polar Pca2₁ HfO<sub>2</sub> with cation-site Sc and anion-site F fractions of 3.12% and 1.56% respectively, σ = 0, Hf<sub>31</sub>ScO<sub>63</sub>F SQS (one configuration), lowest path found for P reversal of 32 f.u., no constraint on the path / HSE06 on r2SCAN+rVV10 geometries (remark: not checked against measurements) / ferroelectric switching energy barrier: 68.8 meV per formula unit
(2×1)-reconstructed Si(100) carrying one H on every dimer atom, etch step (*Si)2(*SiH)SiH + HCl(g) → (*Si)(*SiH)SiHCl + *SiH (HCl breaking the Si-Si back bond), 1.18 nm² slab cell / r2SCAN+rVV10 (remark: not checked against measurements) / initial-state adsorption energy E<sub>ads</sub> (negative values indicate binding): -0.17 eV / reaction energy ΔE<sub>r</sub> from the isolated reactants to the product: -0.22 eV
Rh (Fm-3m, cubic), F interstitial at the 1/2⟨110⟩ edge dislocation, Burgers vector b = 1/2⟨110⟩, ξ = ⟨112⟩, glide on (111), linear defect density of 1 per 9.3 Å / RPBE on PBEsol geometries (remark: the same calculation in r2SCAN missed its lab check in other metals) / dislocation binding energy E<sub>b</sub> (E<sub>b</sub> > 0 means attraction): 2.17 eV
the gas-phase dissociation TeBr4⁻ → TeBr3⁻ + Br / ωB97M-V//ωB97X-D3(BJ) (remark: not checked against measurements) / E<sub>diss</sub> at 0 K: 1.36 eV
otherwise H-covered Si(001) with a (2×1) reconstruction, reaction SiH2CH3* + H* → SiH2* + CH4(g) (elimination from an adsorbed fragment; the group's CH3 leaves with the other site's H) at neighbouring atoms of two dimers in one row (Ge-SiH2CH3 and Ge-H), in-plane supercell area 2.36 nm² / RPBE//r2SCAN+rVV10 (remark: not checked against measurements; the path's product lies well above the lowest) / E<sub>b</sub>,rev referenced to the adsorbed products: 0.79 eV
bare Pt(111), HfCl4 adsorbed on a full inhibitor layer of trimethoxy(propyl)silane (bound by Si(nPr)(OMe)3 → SiC6H15O3* + ½ H2; 1.8 per nm²), 1.67 nm² cell / transition-state theory on optB88-vdW//r2SCAN+rVV10 (remark: not checked against measurements; with estimated vibrations) / activation energy for molecular desorption from the Arrhenius equation at 250 °C: 1.26 eV / 150 °C rate constant for desorption as the intact molecule, as log10(k/s⁻¹): 1.1 / 250 °C rate constant for desorption as the intact molecule, as log10(k/s⁻¹): 4.0 / 350 °C rate constant for desorption as the intact molecule, as log10(k/s⁻¹): 5.9
trifluoroacetylacetone (enol) adsorbed on bare cubic TaN(100), distorted, molecular adsorption, coverage 0.65 nm⁻² / r2SCAN+rVV10 (remark: this method missed its lab check; the thin slab distorts; the surface is metastable, as it has a lower form) / energy of adsorption, negative when adsorption is favorable: -4.02 eV
hexagonal close-packed Ru, substitutional Pt atom (Pt<sub>Ru</sub>) / DFT (r2SCAN) (remark: the same calculation in PBEsol missed its lab check) / lowest principal value of the force dipole tensor (positive when it dilates the crystal): 3.0 eV / intermediate eigenvalue of the elastic dipole tensor (positive for lattice expansion): 3.0 eV / P<sub>1</sub> (elastic dipole principal values ordered P<sub>1</sub> ≥ P<sub>2</sub> ≥ P<sub>3</sub>, positive for dilatation of the crystal): 4.0 eV